First-principles data

gaseous Se(NEtMe)2, name: bis(ethylmethylamido)selenium; ωB97M-V//ωB97X-D3(BJ); nitrogen 2p content of the orbital vacated by vertical electron removal 78 %; hydrogen 1s content of the orbital vacated by vertical electron removal 16 %; carbon 2p content of the orbital vacated by vertical electron removal 5 %; hole-orbital RMS radius (vertical ionisation) 2.1 angstrom